Q: What does hybrid DFT (HSE06) give for the point defect Cd_Ga in Y₂Rh₃GaGe₄ (space group P4̄m2) (1 out of 4)?
A: The substitution energy is 0.62 eV.

Task: estimate the MS1 result for the point defect Se_O (site 3 of 3) in β-Lu₂Si₂O₇ (1 out of 28) (remark: doubtful: it includes the strain energy of another functional's geometry).
Answer: substitution energy 5.24 eV